Calculated properties

Task: estimate the r2SCAN+rVV10 result for BaCrTe$_{3}$ [Pbcm, no. 57].
Answer: number of electrons in occupied 5p states per Ba atom 6.0, DOS-weighted average of E − E$_{F}$ over occupied Ba 5p states -13.67 eV, number of electrons in occupied 3d states per Cr atom 4.9, DOS-weighted average of E − E$_{F}$ over occupied Cr 3d states -2.37 eV, number of electrons in occupied 5s states per Te atom 1.8 and DOS-weighted average of E − E$_{F}$ over occupied Te 5s states -11.17 eV

Q: What does r2SCAN meta-GGA give for NdPdP [P63/mmc]?
A: The reflectance at a wavelength of 450 nm is 34 %, the reflectance at a wavelength of 550 nm is 46 %, the reflectance at a wavelength of 633 nm is 49 % and the reflectance at a wavelength of 650 nm is 49 %.

Q: What does r2SCAN+U shifted to the HSE06 gap give for Ca$_{2}$MoF$_{8}$ [C2/m, no. 12]?
A: The index of refraction at 44° to the a-axis for a wavelength of 589 nm is 1.55, the n at 589 nm along the indicatrix axis 28° from the crystallographic c axis is 1.58 and the RI at 589 nm (along b) is 1.59.

Task: estimate the r2SCAN+U result for CoGa$_{2}$GeO$_{6}$ [C2/c, no. 15].
Answer: net spin moment 0.00 Bohr magnetons per atom